Computed values

- SnWO4 (I41md): DFT-PBEsol density of states N(E) averaged over approximately E$_{F}$ ± 0.4 eV 0.421 states/eV per atom
- KNa3Ga6 (I4mm): DFT (LDA) density of states N(E) averaged over approximately E$_{F}$ ± 0.4 eV 0.149 states/eV per atom, maximum zone-centre vibrational frequency of the computational cell 322.1 1/cm
- Si1 Sn9 (R3m, No. 160), Al$_\text{Sn}$ (site 1 of 9), x_Al = 3.7%: PBE+D3(BJ) (remark: doubtful) density of states N(E) averaged over approximately E$_{F}$ ± 0.4 eV 0.138 states/eV per atom
- As4 Sc3 Th1 (Pm-3m, No. 221): DFT-PBEsol density of states N(E) averaged over approximately E$_{F}$ ± 0.4 eV 0.285 states/eV per atom
- Mg1 Ni4 S8 (R-3m, No. 166): DFT-r2SCAN (remark: doubtful) density of states N(E) averaged over approximately E$_{F}$ ± 0.4 eV 0.473 states/eV per atom
- Cr1 Ge3 La1 (P6$_{3}$/mmc, No. 194), Sr$_\text{La}$, x_Sr = 16.7%: DFT-PBE density of states N(E) averaged over approximately E$_{F}$ ± 0.4 eV 0.314 states/eV per atom, spin polarization P close to the Fermi level -19.64 %, net spin magnetisation per cell 8.751 μB, largest atomic spin magnetic moment 1.602 μB
- Mo1 N4 Nb1 Zr2 (Pmm2, No. 25), Ta$_\text{Nb}$, sublattice concentration 1/4: DFT (LDA) density of states N(E) averaged over approximately E$_{F}$ ± 0.4 eV 0.384 states/eV per atom
- Ga1 In1 N1 Sb1 (R3m, No. 160), neutral Va$_\text{N}$, periodic cell with 28 atoms: DFT-PBEsol density of states N(E) averaged over approximately E$_{F}$ ± 0.4 eV 0.214 states/eV per atom
- Mo3 W1 (P4/mmm, No. 123), at a (001) biaxial strain of +1.5%: DFT-PBE density of states N(E) averaged over approximately E$_{F}$ ± 0.4 eV 0.592 states/eV per atom
- Al1 Ir3 (Pm-3m, No. 221), neutral Va$_\text{Al}$, periodic cell with 32 atoms: DFT (LDA) density of states N(E) averaged over approximately E$_{F}$ ± 0.4 eV 0.948 states/eV per atom
- Au1 Li2 Mg3 (P-3m1, No. 164), neutral Li$_\text{Mg}$ (14-fold site), periodic cell with 36 atoms: DFT-PBEsol density of states N(E) averaged over approximately E$_{F}$ ± 0.4 eV 0.357 states/eV per atom
- IrCu2 (P-3m1), neutral N interstitial, under -1.5% of biaxial strain in the (0001) plane ({111} on the underlying cubic axes), 27-atom cell: vdW-DF2 density of states N(E) averaged over approximately E$_{F}$ ± 0.4 eV 0.598 states/eV per atom
- η-carbide-type Zr$_{4}$Pd$_{2}$O, C$_\text{O}$, sublattice concentration 1/4: DFT-PBE density of states N(E) averaged over approximately E$_{F}$ ± 0.4 eV 0.930 states/eV per atom
- Ge1 Si1 Sn1 (P3m1, No. 156): r2SCAN+D3(BJ) density of states N(E) averaged over approximately E$_{F}$ ± 0.4 eV 0.046 states/eV per atom
- Ge2 Si1 Sn1 (R3m, No. 160), neutral Va$_\text{Si}$, periodic cell with 28 atoms: rSCAN density of states N(E) averaged over approximately E$_{F}$ ± 0.4 eV 0.198 states/eV per atom
- C2 Ge5 Si3 (Cm, No. 8): DFT-PBE density of states N(E) averaged over approximately E$_{F}$ ± 0.4 eV 0.086 states/eV per atom, Hill shear modulus 66.25 GPa, Young's modulus E in the Hill approximation 158.7 GPa, VRH Poisson's ratio 0.198
- Ru (Cmcm, No. 63): r2SCAN+rVV10 density of states N(E) averaged over approximately E$_{F}$ ± 0.4 eV 0.770 states/eV per atom
- Nb1 O4 Ti1 (I-4m2, No. 119): MS2 (remark: doubtful) density of states N(E) averaged over approximately E$_{F}$ ± 0.4 eV 0.344 states/eV per atom, spin polarization P close to the Fermi level 65.72 %
- Co2 Hf1 Si2 (I4/mmm, No. 139): DFT-r2SCAN density of states N(E) averaged over approximately E$_{F}$ ± 0.4 eV 0.467 states/eV per atom
- C3 Hf2 N3 Ti4 (Cm, No. 8): DFT-PBEsol density of states N(E) averaged over approximately E$_{F}$ ± 0.4 eV 0.301 states/eV per atom
- C14 ScFe$_{2}$: DFT-PBEsol density of states N(E) averaged over approximately E$_{F}$ ± 0.4 eV 0.951 states/eV per atom, spin polarization P close to the Fermi level 2.89 %, largest atomic spin magnetic moment 1.476 μB
- C15 Be$_{2}$Ta, Cu$_\text{Ta}$, sublattice concentration 1/8: DFT-PBEsol density of states N(E) averaged over approximately E$_{F}$ ± 0.4 eV 0.544 states/eV per atom
- Al5 Cu3 (Pm, No. 6): DFT-PBE density of states N(E) averaged over approximately E$_{F}$ ± 0.4 eV 0.317 states/eV per atom
- Nb1 Si4 Y1 (Amm2, No. 38): DFT-PBEsol density of states N(E) averaged over approximately E$_{F}$ ± 0.4 eV 0.278 states/eV per atom
- Pt4GeSi3 (Pm), As substituting for Si (site 1 of 3), 8.33% As: DFT-PBE density of states N(E) averaged over approximately E$_{F}$ ± 0.4 eV 0.288 states/eV per atom
- Al5 Zn3 (P2/m, No. 10), Mg$_\text{Zn}$ (next to 8 Al and 4 Zn), sublattice concentration 1/12: DFT-r2SCAN (remark: doubtful: the k-mesh, or the interpolation on it, may be too coarse) density of states N(E) averaged over approximately E$_{F}$ ± 0.4 eV 0.302 states/eV per atom
- Pt5 S2 Se8 (P-3m1, No. 164), Sb$_\text{Se}$ (site 2 of 4), x_Sb = 3.12%: PBE+D3(BJ) density of states N(E) averaged over approximately E$_{F}$ ± 0.4 eV 0.248 states/eV per atom
- C1 Si1 Sn1 Ti1 (P3m1, No. 156): DFT-r2SCAN density of states N(E) averaged over approximately E$_{F}$ ± 0.4 eV 0.616 states/eV per atom, spin polarization P close to the Fermi level 30.95 %, largest atomic spin magnetic moment 1.220 μB
- Zr3TiN2 (Amm2): DFT-r2SCAN density of states N(E) averaged over approximately E$_{F}$ ± 0.4 eV 0.479 states/eV per atom
- Al1 C1 Ga1 O1 (Pm, No. 6): PBE+D3(BJ) density of states N(E) averaged over approximately E$_{F}$ ± 0.4 eV 0.110 states/eV per atom, ΔH$_{mix}$ relative to Ga$_{2}$CO (R3m) and Al$_{2}$CO (R3m) -11.10 meV/atom
- Ga1 In4 Sb5 (R3m, No. 160), Te$_\text{Sb}$ (site 3 of 5), x_Te = 20%: DFT-PBEsol (remark: doubtful) density of states N(E) averaged over approximately E$_{F}$ ± 0.4 eV 0.277 states/eV per atom
- Ge1 Si1 Sn2 (P3m1, No. 156): RPBE density of states N(E) averaged over approximately E$_{F}$ ± 0.4 eV 0.129 states/eV per atom